Calculated properties

| Formula | Symmetry | Case | Method | Result |
|---|---|---|---|---|
| K5CuSb2 | R-3m | +1.2% biaxial strain in the (0001) plane | DFT-LDA | effective mass of electrons 0.18 m_0 |
| InGaSeS | P3m1 | - | r2SCAN+D4 | hole conductivity effective mass (directional harmonic mean) 0.286 m_0 |